Calculated properties

Q: What does PBEsol on r²SCAN+rVV10 geometries give for a free-standing (100) film of 10 cation layers cut from brookite (Pbca) TiO2 (indexed on a 9.2 × 5.4 × 5.1 Å cell, bare) (remark: not checked against measurements; these methods wrongly put other TiO2 phases below rutile)?
A: The ΔE vs. bulk rutile (P42/mnm) is 133.7 meV per cation and the excess energy of the underlying bulk polymorph over bulk rutile (P42/mnm) is -41.9 meV per cation.